Simulation summary

## Lu2Zn2Al4SiGe (Amm2, No. 38)
PBEsol results
calculated VBM–CBM gap: 0.00 eV

## intermetallic TaIr (P4/mmm, No. 123)
LDA results
frequency of the lowest Γ-point optical mode (negative values denote imaginary frequencies): 129.7 1/cm